Calculated properties

Crystal	Space group	Theory	Energy spacing of the two uppermost valence bands [eV]
C4H11NO6P2	P-1	r²SCAN+rVV10	0.13
AsNSr3	P2_1/m	r²SCAN+rVV10	0.04
C4HgN4Se4Zn	I-4	DFT (r2SCAN)	0.05
Al4BaBi2O12	I4/m	DFT (r2SCAN)	0.17
BaMgSe2	Cmcm	r²SCAN+rVV10	0.15
C6H15ClN4O2	P1	r²SCAN+rVV10	0.03
BaBr4Pb	P4/mmm	r²SCAN+rVV10	0.00
ZrP2O7	Pa-3	DFT (r2SCAN)	0.00
Cu2DyO4Tm	P-3m1	DFT (r2SCAN)	0.00
C8H7IO	Cc	r²SCAN+rVV10	0.00
Cl6ErK2Na	P2_1/c	r²SCAN+rVV10	0.00
Br8NaPb2Y	P2/m	r²SCAN+rVV10	0.04
CaInP	Pnma	r²SCAN+rVV10	0.96
CdO6PdSr3	R-3c	DFT (r2SCAN)	0.13
LaInGeS4	P21	r²SCAN+rVV10	0.06
C10H17O2PS	C2	r²SCAN+rVV10	0.00
C10H20O4	P-1	r²SCAN+rVV10	0.01
Li2Ag2MgCl6	C2/m	DFT (r2SCAN)	0.04
Mg2Na3SbSe6	C2/m	DFT (r2SCAN)	0.00
BGaMgO4	Cmcm	DFT (r2SCAN)	0.28
BaO4Rb2Zn2	C2/m	DFT (r2SCAN)	0.06
RbAg3Cd4F12	Im-3	DFT (r2SCAN)	0.00
IrPSe	Pbca	DFT (r2SCAN)	0.00
C7H6O2	P2_1/c	r²SCAN+rVV10	0.00